Bi2Sb2Se3Te3, sheet by HSE06@PBE => VBM depth below vacuum 5.49 eV
YScInN3 (I4mm), (110) surface, 9.5 Å film by HSE => VBM depth below vacuum 4.29 eV